Crystal, Symmetry, Case, Functional, Result
NaCr3O8, C2/m, temp. 300 K, r2SCAN+U, median speed (heat carriers along the worst direction) 1.4 km/s; median lifetime (heat carriers along the worst direction) 2.3 ps
Cu2NiGeO4, P2/m, temp. 300 K, r2SCAN+U, median speed (heat carriers along the worst direction) 2.5 km/s; median lifetime (heat carriers along the worst direction) 33 ps
VSe5, Cmcm, at 600 K, r2SCAN+rVV10, median speed (heat carriers along the worst direction) 1.5 km/s; median lifetime (heat carriers along the worst direction) 19 ps
Ba2CaCu2ZnO6, P4/mmm, temp. 300 K, r²SCAN, median speed (heat carriers along the worst direction) 2.4 km/s; median lifetime (heat carriers along the worst direction) 23 ps
Ca2BiVO6, Cmc21, temp. 300 K, r²SCAN, median speed (heat carriers along the worst direction) 1.7 km/s; median lifetime (heat carriers along the worst direction) 4.4 ps
ZrGeTe4, Cmc21, at 600 K, r2SCAN+rVV10, median speed (heat carriers along the best direction) 1.4 km/s; median lifetime (heat carriers along the best direction) 13 ps
CsCd4P3, P4/mmm, temp. 300 K, r2SCAN+rVV10, median speed (heat carriers along the best direction) 1.2 km/s; median lifetime (heat carriers along the best direction) 7.4 ps
protoenstatite (MgSiO3), -, temp. 300 K, r²SCAN, median speed (heat carriers along the worst direction) 2.5 km/s; median lifetime (heat carriers along the worst direction) 3.4 ps